Calculated properties

Lu3Ni2Au (P4/mmm) by DFT-LDA → near-Fermi-level density of states (DOS, window half-width ≈ 0.2 eV) 0.644 states/eV per atom
WTa2Mo6 (P-31m) by HSE → near-Fermi-level density of states (DOS, window half-width ≈ 0.2 eV) 0.362 states/eV per atom